DFT results

ScAgCu₂F₈ (space group I4̄), +1.2% biaxial strain parallel to (001) by PBE0 -> magnetic moment per atom 0.17 μB/atom
Heusler TiCo₂Al (space group Fm3̄m) by HSE06 (remark: doubtful) -> cell volume per atom 12.4 Å³/atom
Mn₂PtNi₆ (space group C2/m) by PBEsol+DMFT -> maximum PM-phase persistent d-shell moment 3.565 μB, maximum instantaneous local moment of a d shell 3.721 μB
Nb₅Mo (space group P3̄m1) by MS0 -> cell volume per atom 17.3 Å³/atom
C₂N₂Se₄ (space group P2₁/c) by rVV10 -> harmonic mean of the directional hole effective masses 1.290 m₀, shear modulus (VRH average) 3.59 GPa, isotropic Young's modulus in the Voigt–Reuss–Hill (VRH) scheme 9.75 GPa, Poisson's ratio ν_H in the Hill approximation 0.359
Pb₄ZnSeTe₄ (space group Cm) by PBEsol -> heat of formation -0.33 eV atom⁻¹
BaCuTe₂ (space group P4/nmm), -0.5% biaxial strain parallel to (001) by v2-sregTM -> average DOS within approximately ±0.2 eV of the Fermi level 0.210 states/eV per atom
Co₄Pt₃ (space group I4/mmm) by MACE-MPA-0 (machine-learned potential) (remark: doubtful: the cell is unstable against strain in DFT) -> shear modulus (VRH average) 105.6 GPa, isotropic Young's modulus in the Voigt–Reuss–Hill (VRH) scheme 276.4 GPa, elastic constant C11 427.7 GPa, elastic constant C12 109.5 GPa, elastic constant C13 189.6 GPa, elastic constant C33 330.4 GPa
CeSi₂ (space group I4₁/amd) by PBEsol+U -> average DOS within approximately ±0.2 eV of the Fermi level 1.593 states/eV per atom
Mn₂CoSi (space group F4̄3m) by PBEsol (remark: doubtful: the cell is unstable against strain in DFT) -> longitudinal acoustic velocity (polycrystalline average) 7.143 km s⁻¹, polycrystalline transverse sound velocity 3.765 km s⁻¹, θ_D from the mean sound velocity 569.2 K
Cd3HgZn4S8 (space group R3m) by r2SCAN -> cell volume per atom 22.5 Å³/atom
LaPtPb₂Si (space group I4mm), +2.4% strain applied along the [110] axis by r2SCAN -> cell volume per atom 24.9 Å³/atom